| crystal | space group | case | functional | remark | result |
|---|---|---|---|---|---|
| ScB2C2 | No. 55 | (010)-oriented surface, a half layer of BC termination above Sc and, on the other side, a half layer of BC termination above BC | r²SCAN | - | mean surface energy 3.23 J/m²; mean tensile surface stress averaged over directions -0.4 N/m |
| ZnGa4As4S | No. 160 | Li substituting for Zn | r²SCAN with HSE06 band edges | - | transition level above valence band (0/-1) 0.04 eV; transition level below conduction band (0/-1) 1.39 eV |
| tilasite (CaMg(AsO4)F) | - | (100)-oriented surface, O termination above O and CaMgAsF | r²SCAN | - | filled surface states above valence top 0.54 eV; tensile surface stress averaged over directions 1.5 N/m |
| BaZr4(PO4)6 | No. 148 | (0001)-oriented surface, Zr termination above 3 O, from the bulk band edges | r²SCAN | - | ionization potential 8.62 eV |
| La4Si2O7S3 | No. 141 | neutral La monovacancy, Wyckoff position 16h (0, 0.01, 0.34), in the La-rich limit | r²SCAN | - | formation energy 9.86 eV |
| manganese iron germanide (MnFe2Ge3) | No. 65 | neutral Mn monovacancy, manganese chemical potential at its upper limit | r²SCAN | - | unrelaxed formation energy 1.19 eV; change of net moment 2.5 μB |
| strontium thulium sulfide (SrTm2S4) | No. 62 | (001)-oriented surface, S termination above S and Sr, from the bulk band edges | r²SCAN | 4f levels left out | electron affinity 3.80 eV |
| yttrium tantalum oxide (YTa3O9) | No. 11 | O monovacancy, atomic position 2e: 0.1, 0.25, 0.98 | r²SCAN with HSE06 band edges | further charges may be stable; By its imaginary polar vibration the perfect crystal would distort at 0 K, and these numbers are for the undistorted form | unpaired electrons (charge +2) 0.00; unpaired electrons (charge +1) 1 |
| CsCdAsSe3 | No. 14 | Cs monovacancy, defect formation energy minimized over growth conditions | r²SCAN+rVV10 with HSE06 band edges | further charges may be stable | formation energy with Fermi level in mid gap 0.51 eV |
| α-magnesium pyrovanadate | - | H interstitial defect, defect formation energy minimized over growth conditions | r²SCAN with HSE06 band edges | - | formation energy with Fermi level at valence band top (charge +1) -2.21 eV; formation energy with Fermi level at valence band top (charge 0) 0.64 eV; formation energy with Fermi level at valence band top (charge -1) 6.11 eV |
| Mn-Co compound Mn7Co | No. 229 | neutral Co monovacancy, cobalt chemical potential at its upper limit | r²SCAN | - | formation energy 1.38 eV |
| baddeleyite-type hafnium oxide | - | La substituting for Hf neighboring Lu substituting for Hf | HSE06 | the host may rearrange around La_Hf–Lu_Hf(0) | binding energy (positive if they attract) (between neutral defects) 0.96 eV |
| Zr-Os-Ag compound Zr5Os4Ag | No. 123 | - | r²SCAN | - | nearest neighbours (Zr–Os) 2.82 Å; nearest neighbours (Zr–Ag) 3.00 Å |
| ordered Hf0.5Ti0.5O2 | No. 109 | (110)-oriented surface, 2 O termination above HfTi, from the bulk band edges | HSE06 | - | ionization potential 8.40 eV |
| La2AuP2O | No. 12 | (20-3)-oriented surface, P termination above O | r²SCAN | - | outer atoms move out from slab middle (P) -0.17 Å |
| Ge(SeO3)2 | No. 205 | N substituting for O | HSE06 | - | transition level above valence band (+3/+2) 0.74 eV; transition level below conduction band (+3/+2) 4.35 eV; transition level above valence band (0/-1) 2.57 eV; transition level below conduction band (0/-1) 2.53 eV |